TASK gives a C vacancy near the interface of nitridated SiO2 with the polar faces of 4H-SiC (0.8 Å into the 4H-SiC from interface 2, the C face, (000-1), of 4H-SiC against nitrided SiO2, at a site bonded to 1 O + 3 Si) (remark: one site in one model; one charge is only metastable; the same calculation in HSE06 missed its lab check) a Fermi level above the 4H-SiC VBM at which charge states 0 and -1 have equal formation energy of 3.27 eV and a Fermi level above the 4H-SiC VBM at which charge states -1 and -2 have equal formation energy of 3.14 eV.